Calculated properties

W2TiMoSe8 (Pmm2), +1.5% shear strain between [010] and [100]
functional: r2SCAN+rVV10
lowest optical phonon at the zone centre (negative if imaginary): 21.51 cm⁻¹

Ba$_3$Mg$_3$SbAs$_2$H$_3$ (R3)
functional: PBEsol+D3(BJ)
remark: doubtful: it relaxed to a cell whose proportions differ from the given one's by over 8%
formation energy: -0.85 eV/atom

ordered Ga$_{0.25}$Al$_{0.75}$As$_{0.75}$Sb$_{0.25}$ (Cm), -1.5% (100) biaxial strain, out-of-plane dimension fixed
functional: mTASK
computed band gap: 1.79 eV

ordered W$_{0.75}$Mo$_{0.25}$SeTe (Pmm2)
functional: rVV10
computed smallest direct gap: 0.862 eV

Na2CdSTe (P3m1), +1.12% shear strain between [1-100] and [0001]
functional: HSE06 hybrid DFT
remark: without LO-TO splitting
highest zone-center phonon: 249 cm-1

Cu$_2$GaScTe$_4$ (I$\bar{4}$)
functional: mBEEF
computed band gap: 0.91 eV

Pb$_2$AlTaO$_6$ (Fm$\bar{3}$m)
functional: GAM
remark: without LO-TO splitting
highest zone-center phonon: 763 cm-1

HgSc₄Sb₄S (R3m)
functional: DFT-LDA
electron effective mass: 0.36 m_e

FeMn$_2$CoAl$_2$ (I4/mmm)
functional: HSE06 hybrid DFT
computed band gap: 0.00 eV

YIrP$_2$ (I$\bar{4}$m2)
functional: LDA (VWN)
density of states within about 0.2 eV of the Fermi level: 0.453 states/eV per atom
mean Fermi velocity: 4.507 10⁵ m/s

Pt7Zn (Fm-3m)
functional: BEEF-vdW
remark: doubtful
density of states within about 0.2 eV of the Fermi level: 1.168 states/eV per atom

inverse Heusler Co$_2$NiGa
functional: DFT (PBEsol)
lowest optical phonon at the zone centre (negative if imaginary): 177.5 cm⁻¹

TaZn$_3$ (P4/mmm)
functional: vdW-DF3-opt2
remark: doubtful
mean Fermi velocity: 6.258 10⁵ m/s

Sc$_4$Au$_3$Cd (R$\bar{3}$m), pressure: 3 GPa
functional: r2SCAN meta-GGA
remark: without LO-TO splitting
highest zone-center phonon: 230 cm-1

B1 CdS, +1% uniaxial strain parallel to [111]
functional: r2SCAN meta-GGA
energy relative to the unstrained cell: 0.514 meV/atom
uniaxial stress, positive in tension: 0.969 GPa

K$_2$LiScI$_6$ (I4/m)
functional: HSE06 hybrid DFT
computed band gap: 3.46 eV